DFT results

Compound, Symmetry, Case, Functional, Result
SrGe3Te4, Pm, -, revTPSS, orientationally averaged effective hole mass (harmonic average) 0.214 m_e; median photon energy of the optical transitions 2.212 eV
Co-Ir compound Co7Ir, P4/mmm, -, PBEsol, mean atomic volume 11.1 Å3/atom
La4Mg4N4SO3, Cm, +1.5% biaxial strain parallel to (001), HSE06, calculated band gap 1.85 eV
SnCd3SeTe3, Amm2, -, r2SCAN, calculated band gap 0.22 eV